Task: estimate the vdW-DF-cx result for Mg<sub>4</sub>Cd<sub>5</sub>HgTe<sub>10</sub> (#21) (remark: doubtful: it includes the strain energy of another functional's geometry).
Answer: enthalpy of mixing ΔH<sub>mix</sub> from the I-4m2 end members Mg<sub>2</sub>Cd<sub>3</sub>Te<sub>5</sub> and Mg<sub>2</sub>Hg<sub>3</sub>Te<sub>5</sub> 0.013 meV atom⁻¹

Q: What does hybrid DFT (HSE06) give for Mg4CdHg5Te10 (C2)?
A: The enthalpy of mixing ΔH<sub>mix</sub> from the I-4m2 end members Mg<sub>2</sub>Cd<sub>3</sub>Te<sub>5</sub> and Mg<sub>2</sub>Hg<sub>3</sub>Te<sub>5</sub> is 0.871 meV atom⁻¹.